Sb6S4Te5 in C2/m by HISS+SOC => calculated direct band gap 0.746 eV